First-principles data

At the HSE06 ΔSCF on r2SCAN+rVV10 geometries level, a surface Al atom (bonded to 3 O, and to N of the adsorbate; 0.4 Å above the adsorbate-free surface's top heavy atom) beside intact adsorbed SiMe3(NHSiMe3) on bare α-Al2O3(0001) (coverage 0.73 per nm²) (remark: its lab check passed, but had no case like this; its calibration, in a metal, may not carry over) shows an Al 2p3/2 BE (vs. E_vac of the adsorbate-free surface, one-point calibration to experiment) of 78.32 eV.